According to r2SCAN with HSE06 band edges, interstitial H in In2TiO5 [Pnma] (in the growth that favours it most) has a formation energy with Fermi level at valence band top (charge +1) of -1.85 eV, a formation energy with Fermi level at valence band top (charge 0) of 1.84 eV and a formation energy with Fermi level at valence band top (charge -1) of 5.83 eV. According to r2SCAN+rVV10 with HSE06 band edges, interstitial Sr (Sr_i) in ordered SrSe0.75S0.25 [R-3m] (remark: further charges may be stable) has a transition level above valence band (+2/+1) of 2.90 eV and a transition level below conduction band (+2/+1) of 0.19 eV. At the HSE06 hybrid DFT level, a B2MgO16S4(001) slab [C2/c] (O termination above SO, from the bulk band edges) shows an ionization energy of 10.63 eV. According to r2SCAN meta-GGA, a neutral Zn vacancy in Ca4ZnO5 [I4] (Zn-rich) has a unrelaxed formation energy of 6.38 eV and a change of net moment of 2 μB. According to r2SCAN with HSE06 band edges, a Li-on-Be substitution (Li_Be) in Ag2BeSe4Si [I-4] (under the most favorable growth conditions for the defect) has a formation energy with Fermi level at valence band top (charge 0) of 0.90 eV and a formation energy with Fermi level at valence band top (charge -1) of 1.09 eV. According to r2SCAN meta-GGA, a FeZn13(001) slab [C2/m] (half a layer of Zn termination above Zn and Zn and, on the other side, half a layer of Zn termination above 2 Zn) has a mean surface energy of 1.05 J/m² and a mean tensile surface stress averaged over directions of 1.0 N/m. According to HSE06 hybrid DFT, an Y-on-Al substitution neighboring H at an interstitial site (Y_Al–H_i) in aluminum nitride (AlN) has a binding energy (positive if they attract) (Fermi level at the valence band's top) of 0.68 eV, a binding energy (positive if they attract) (Fermi level at mid-gap) of 0.79 eV, a binding energy (positive if they attract) (Fermi level at the conduction band's bottom) of 0.46 eV and a binding energy (positive if they attract) (between neutral defects) of 0.18 eV. According to r2SCAN with HSE06 band edges, a Mg vacancy defect (Vac_Mg) in AsBaFMg [P4/nmm] (remark: further charges may be stable) has a transition level above valence band (+2/-1) of 0.34 eV, a transition level below conduction band (+2/-1) of 1.86 eV, a transition level above valence band (-1/-2) of 0.75 eV and a transition level below conduction band (-1/-2) of 1.45 eV. According to r2SCAN meta-GGA, a D022 InPd3(101) slab (half a layer of Pd termination above Pd and In) has a work function of 4.53 eV. At the r2SCAN meta-GGA level, an E-type gadolinium pyrosilicate(100) slab [Pnma] (Si termination above 2 O, from the bulk band edges) shows an electron affinity of 1.89 eV. At the DD-RSH-CAM level, P on Ga's site in zinc-blende GaP [F-43m] shows an emission width at 300 K (electron capture at charge +2) of 0.31 eV. According to r2SCAN with HSE06 band edges, an Yb-on-Na substitution (Yb_Na) in β-sodium gallate (remark: further charges may be stable) has an emission width at 300 K (hole capture at charge +1) of 0.52 eV.